First-principles data

ZrMnCoP2 in I-4m2
functional: r2SCAN
mean ε2 over 800–2500 nm (interband only, no Drude term): 37

BaZnAl2 in R-3m, no. 166
functional: r2SCAN
mean ε2 over 800–2500 nm (interband only, no Drude term): 19

Zr5AuZn4 in P4/mmm, no. 123
functional: r2SCAN
mean ε2 over 800–2500 nm (interband only, no Drude term): 38

VSe2 (vanadium diselenide) in C2/m, no. 12
functional: r²SCAN+rVV10
mean ε2 over 800–2500 nm (interband only, no Drude term): 14

MgRhGe2 in Cmcm, no. 63
functional: r2SCAN
mean ε2 over 800–2500 nm (interband only, no Drude term): 29

Y5Al3C4 in P4/mbm, no. 127
functional: r2SCAN
mean ε2 over 800–2500 nm (interband only, no Drude term): 12

CaCr4O8 in R-3m
functional: r²SCAN+U
mean ε2 over 800–2500 nm (interband only, no Drude term): 2.6

SrLaMg2Ni in P4/mmm
functional: r2SCAN
mean ε2 over 800–2500 nm (interband only, no Drude term): 24

MoGa2 in Cmcm, no. 63
functional: r2SCAN
mean ε2 over 800–2500 nm (interband only, no Drude term): 16

La2Pt4BiSb3 in P-4m2
functional: r2SCAN
mean ε2 over 800–2500 nm (interband only, no Drude term): 33

Pd12InSn3 in P4/mmm, no. 123
functional: r2SCAN
mean ε2 over 800–2500 nm (interband only, no Drude term): 38

Sc3Ru3AlGe2 in P-62m, no. 189
functional: r2SCAN
mean ε2 over 800–2500 nm (interband only, no Drude term): 19

ZrNiGe2 in P4/nmm, no. 129
functional: r2SCAN
mean ε2 over 800–2500 nm (interband only, no Drude term): 40

Ti3O in P-31c, no. 163
functional: r2SCAN
mean ε2 over 800–2500 nm (interband only, no Drude term): 37

Ti2Mn in I4/mmm, no. 139
functional: r2SCAN
mean ε2 over 800–2500 nm (interband only, no Drude term): 26

Sr3Ag2Ge3 in Cmcm
functional: r2SCAN
mean ε2 over 800–2500 nm (interband only, no Drude term): 13

TaPtCu in Imm2, no. 44
functional: r2SCAN
mean ε2 over 800–2500 nm (interband only, no Drude term): 22

Ag12GaAl3 in P4/mmm
functional: r2SCAN
mean ε2 over 800–2500 nm (interband only, no Drude term): 18

Pr2Rh3Si in R-3m
functional: r2SCAN
mean ε2 over 800–2500 nm (interband only, no Drude term): 36

NiPt2Cu in P4/mmm
functional: r2SCAN
mean ε2 over 800–2500 nm (interband only, no Drude term): 47

Sr2Ni3P3 in Immm
functional: r2SCAN
mean ε2 over 800–2500 nm (interband only, no Drude term): 22

Ca2Zn3GaGe4 in P-4m2
functional: r2SCAN
mean ε2 over 800–2500 nm (interband only, no Drude term): 14

LaPdAl4 in Pmma, no. 51
functional: r2SCAN
mean ε2 over 800–2500 nm (interband only, no Drude term): 35

Hf3Zr2As2 in C2/m, no. 12
functional: r2SCAN
mean ε2 over 800–2500 nm (interband only, no Drude term): 38